1. SiMe3(NMe2) adsorbed on amorphous SiO2 with 4.1 Si-CH3 per nm², molecular adsorption, coverage 0.69 nm⁻²: RPA+rSE@PBEsol//r2SCAN+rVV10 (remark: not checked against measurements; one small patch, and a learned potential made the glass) energy of adsorption, negative when adsorption is favorable -0.57 eV
2. AlMe3 adsorbed on bare Si(111), with adatoms and rest atoms (2×2), molecular adsorption, coverage 0.65 nm⁻²: rev-vdW-DF2//r2SCAN+rVV10 (remark: the same calculation in r2SCAN+rVV10 missed its lab check; counts from the monomer, though the vapour can be largely dimers; at best metastable, as a reacted form is lower in r2SCAN+rVV10) energy of adsorption, negative when adsorption is favorable -1.06 eV
3. adsorbed SiBr4 on amorphous Al2O3 at an OH coverage of 7.2 groups per nm², molecular adsorption, coverage 0.90 nm⁻²: rev-vdW-DF2//r2SCAN+rVV10 (remark: not checked against measurements; one small patch, and a learned potential made the glass; the surface is metastable, as it has a lower form; at best metastable, as a reacted form is lower in r2SCAN+rVV10) energy of adsorption, negative when adsorption is favorable -0.81 eV
4. SiPh(OMe)3 adsorbed on amorphous HfO2 with 6.7 OH per nm², coverage 0.42 per nm², intact: rev-vdW-DF2//r2SCAN+rVV10 (remark: not checked against measurements; one small patch, and a learned potential made the glass) energy of adsorption, negative when adsorption is favorable -1.25 eV